Simulation summary

elemental silicon, yttrium interstitial (Y_i), ground-state structure at each charge state q
functional: HSE06 hybrid DFT
remark: the spin is unsure
one third of the trace of the isotropic elastic dipole tensor, Tr(P)/3, in the 0 charge state (positive if the defect expands the lattice): 12.3 eV